Simulation summary

When hexagonal Ga2NP (space group P-6m2, hexagonal) is calculated with rev-vdW-DF2, the mass density is 3.812 g/cm3, the average nearest-neighbor distance is 2.096 Å, the a-axis lattice constant is 3.630 Å and the mean distance d_avg of the 3 nearest atoms from the Ga site is 2.096 Å.

When trigonal Sn2SSe2Te (space group P3m1, trigonal) is calculated with rev-vdW-DF2, the mass density is 5.762 g/cm3, the average nearest-neighbor distance is 2.788 Å, the a-axis lattice constant is 3.862 Å, the c is 12.38 Å and the mean distance d_avg of the 6 nearest atoms from the Sn site is 2.951 Å.

When monoclinic Ta2YLuO8 (space group P2, monoclinic) is calculated with PBE, the mass density is 8.367 g/cm3, the average nearest-neighbor distance is 1.986 Å, the a-axis lattice constant is 5.100 Å, the unit-cell edge length b is 5.579 Å, the c is 5.283 Å and the interaxial angle β in the conventional cell is 95.66 deg.

We ran r2SCAN on tetragonal Sc2SnTe4 (space group I-4m2, tetragonal) and found that its mass density is 5.455 g/cm3, its average nearest-neighbor distance is 2.911 Å, its a-axis lattice constant is 6.042 Å, its c is 11.99 Å and its mean distance d_avg of the 6 nearest atoms from the Sc site is 2.979 Å.

Experiment gives MgS (cubic, Fm-3m) a density of 2.68 g/cm³ (theoretical density). We ran PBE on hexagonal MgS (space group P6_3mc, hexagonal) and found that its mass density is 2.030 g/cm3, its average nearest-neighbor distance is 2.464 Å, its a-axis lattice constant is 4.030 Å, its c is 26.22 Å and its mean distance d_avg of the 4 nearest atoms from the Mg site is 2.465 Å.

When orthorhombic ScB2N3 (space group Cmcm, orthorhombic) is calculated with r2SCAN+rVV10, the mass density is 3.271 g/cm3, the average nearest-neighbor distance is 1.567 Å, the a-axis lattice constant is 2.687 Å, the unit-cell edge length b is 15.66 Å, the c is 5.239 Å and the mean distance d_avg of the 3 nearest atoms from the Sc site is 2.012 Å.

We ran PBEsol on monoclinic AlGaSe3 (space group Cm, monoclinic) and found that its mass density is 5.037 g/cm3, its average nearest-neighbor distance is 2.441 Å, its a-axis lattice constant is 16.07 Å, its unit-cell edge length b is 3.808 Å, its c is 7.386 Å and its interaxial angle β in the conventional cell is 103.2 deg.

When trigonal GaIn2PSb2 (space group P3m1, trigonal) is calculated with PBEsol, the mass density is 5.388 g/cm3, the average nearest-neighbor distance is 2.609 Å, the a-axis lattice constant is 4.362 Å, the c is 10.73 Å and the mean distance d_avg of the 4 nearest atoms from the P site is 2.607 Å.

Experimentally, SiC (phase not stated) has a density of 3.21 g/cm³ (platelets). We ran PBEsol on orthorhombic SiC (space group Fmmm, orthorhombic) and found that its mass density is 2.942 g/cm3, its average nearest-neighbor distance is 1.736 Å, its a-axis lattice constant is 2.542 Å, its unit-cell edge length b is 7.571 Å, its c is 9.406 Å and its mean distance d_avg of the 4 nearest atoms from the C site is 1.736 Å.

As measured, SnOS (phase not stated) has a density of 5.31 g/cm³ (experimental, not X-ray). We ran PBEsol on cubic SnOS (space group P2_13, cubic) and found that its mass density is 5.892 g/cm3, its average nearest-neighbor distance is 2.296 Å, its a-axis lattice constant is 5.729 Å and its mean distance d_avg of the 3 nearest atoms from the Sn site is 2.116 Å.

We ran PBEsol on In2Ga4ScAlS12 (space group P1) and found that its mass density is 3.950 g/cm3, its average nearest-neighbor distance is 2.361 Å, its a-axis lattice constant is 7.415 Å, its unit-cell edge length b is 8.069 Å, its c is 8.074 Å and its average distance from the S site to the atoms in its nearest-neighbour shell is 2.446 Å.

We ran PBEsol on orthorhombic ZrHfPb2O6 (space group Pmm2, orthorhombic) and found that its mass density is 9.074 g/cm3, its average nearest-neighbor distance is 2.130 Å, its a-axis lattice constant is 4.109 Å, its unit-cell edge length b is 8.221 Å, its c is 4.226 Å and its mean distance d_avg of the 5 nearest atoms from the Zr site is 2.061 Å.

Measurements on HfP (hexagonal, P63/mmc) find a density of 9.78 g/cm³ (theoretical density). When hexagonal HfP (space group P6_3/mmc, hexagonal) is calculated with LDA, the mass density is 9.886 g/cm3, the average nearest-neighbor distance is 2.605 Å, the a-axis lattice constant is 3.580 Å, the c is 6.341 Å and the mean distance d_avg of the 6 nearest atoms from the Hf site is 2.605 Å.

When PtPb2 (space group I4/mmm) is calculated with PBE+D3(BJ) (remark: doubtful), the mass density is 13.98 g/cm3.

When cubic Hf4CN3 (space group Pm-3m, cubic) ((001) in-plane biaxial strain of +1%) is calculated with r2SCAN, the mass density is 13.40 g/cm3, the average nearest-neighbor distance is 2.261 Å, the minimum distance from N to its nearest neighbors is 2.261 Å, the longest center-to-vertex distance in the N coordination polyhedron is 2.294 Å and the strain component in the direction normal to (001) is -0.413 %.

We ran PBE+D3(BJ) on Li2Be2CS (space group P4mm) and found that its mass density is 2.132 g/cm3, its average nearest-neighbor distance is 2.048 Å, its a-axis lattice constant is 3.258 Å, its c is 5.577 Å and its mean distance d_avg of the 13 nearest atoms from the S site is 2.640 Å.

We ran PBE on tetragonal GeSn3 (space group P-4m2, tetragonal) and found that its mass density is 5.339 g/cm3, its average nearest-neighbor distance is 2.759 Å, its a-axis lattice constant is 4.549 Å, its c is 6.444 Å and its mean distance d_avg of the 4 nearest atoms from the Sn site is 2.808 Å.

When monoclinic Ge2Sb2Se5 (space group Cm, monoclinic) is calculated with r2SCAN, the mass density is 5.348 g/cm3, the average nearest-neighbor distance is 2.603 Å, the a-axis lattice constant is 13.02 Å, the unit-cell edge length b is 5.707 Å, the c is 9.222 Å and the interaxial angle β in the conventional cell is 134.8 deg.

When trigonal In4Se3S (space group P3m1, trigonal) is calculated with PBE+D3(BJ) (remark: doubtful), the mass density is 5.316 g/cm3 and the c is 16.56 Å.

We ran r2SCAN on Ga2AlNAs2 (space group Cm) and found that its mass density is 5.010 g/cm3, its average nearest-neighbor distance is 2.112 Å, its a-axis lattice constant is 12.37 Å, its unit-cell edge length b is 3.744 Å, its c is 5.200 Å and its interaxial angle β in the conventional cell is 114.6 deg.

When GeBi3SbSe7 (space group P3m1) is calculated with rev-vdW-DF2, the mass density is 6.915 g/cm3, the average nearest-neighbor distance is 2.872 Å, the a-axis lattice constant is 4.116 Å, the c is 22.49 Å and the average distance from the Se site to the atoms in its nearest-neighbour shell is 2.940 Å.

When orthorhombic Al6Ni (space group Cmcm, orthorhombic) is calculated with PBEsol, the mass density is 3.454 g/cm3, the average nearest-neighbor distance is 2.504 Å, the a-axis lattice constant is 7.491 Å, the unit-cell edge length b is 6.329 Å, the c is 8.948 Å and the mean distance d_avg of the 10 nearest atoms from the Ni site is 2.557 Å.

When monoclinic InYPb2Te5 (space group P2_1, monoclinic) is calculated with PBE, the mass density is 6.407 g/cm3, the average nearest-neighbor distance is 2.963 Å, the a-axis lattice constant is 4.427 Å, the unit-cell edge length b is 14.30 Å, the c is 10.52 Å and the interaxial angle β in the conventional cell is 102.1 deg.

When Mg2PbBiBr3 (space group P4/mmm) is calculated with LDA, the mass density is 5.729 g/cm3, the average nearest-neighbor distance is 2.902 Å, the a-axis lattice constant is 5.804 Å, the c is 6.062 Å and the mean distance d_avg of the 6 nearest atoms from the Bi site is 2.945 Å.

Measurements on NbYO4 (C2/c) find a density of 5.52 g/cm³. When tetragonal NbYO4 (space group P-4m2, tetragonal) is calculated with PBEsol, the mass density is 6.040 g/cm3, the average nearest-neighbor distance is 2.088 Å, the a-axis lattice constant is 3.555 Å, the c is 5.347 Å and the mean distance d_avg of the 4 nearest atoms from the Y site is 2.164 Å.

We ran PBE on Zr2HfCN2 (space group I4/mmm) and found that its mass density is 9.033 g/cm3, its average nearest-neighbor distance is 2.294 Å, its a-axis lattice constant is 3.260 Å, its c is 13.87 Å and its mean distance d_avg of the 6 nearest atoms from the Zr site is 2.308 Å.

In experiments on La2O3 (P-3m1), the density is 6.51 g/cm³ (approximate) and a = 3.93, c = 6.12 Å (hexagonal La2O3 type, X-ray diffraction). When hexagonal La2O3 (space group P-3m1) is calculated with r2SCAN, the mass density is 6.584 g/cm3, the average nearest-neighbor distance is 2.438 Å, the a-axis lattice constant is 3.935 Å, the c is 6.127 Å and the mean distance d_avg of the 7 nearest atoms from the La site is 2.533 Å.

When CuAu-type GaInAs2 is calculated with PBEsol, the mass density is 5.469 g/cm3, the average nearest-neighbor distance is 2.513 Å, the a-axis lattice constant is 4.146 Å, the c is 5.906 Å and the mean distance d_avg of the 4 nearest atoms from the As site is 2.547 Å.

When Cu2CdWO4 (space group I4mm) (at 16 GPa) is calculated with PBEsol, the mass density is 8.946 g/cm3, the minimum distance from W to its nearest neighbors is 1.862 Å, the longest center-to-vertex distance in the W coordination polyhedron is 1.862 Å and the ΔV/V is -28.86 %.

We ran PBE+D3(BJ) on trigonal HfSSe (space group P3m1, trigonal) and found that its mass density is 6.978 g/cm3, its average nearest-neighbor distance is 2.584 Å, its a-axis lattice constant is 3.663 Å, its c is 5.930 Å and its mean distance d_avg of the 6 nearest atoms from the Hf site is 2.606 Å.

Experimentally, WO2 (P21/c) has a density of 11.05 g/cm³. When rutile WO2 is calculated with PBE, the mass density is 10.57 g/cm3, the average nearest-neighbor distance is 1.986 Å, the a-axis lattice constant is 5.008 Å, the c is 2.705 Å and the mean distance d_avg of the 2 nearest atoms from the W site is 1.986 Å.

When SnPb2SeTe2 (space group P-3m1) is calculated with r2SCAN, the mass density is 7.460 g/cm3, the average nearest-neighbor distance is 3.145 Å, the a-axis lattice constant is 4.499 Å, the c is 11.01 Å and the mean distance d_avg of the 6 nearest atoms from the Pb site is 3.183 Å.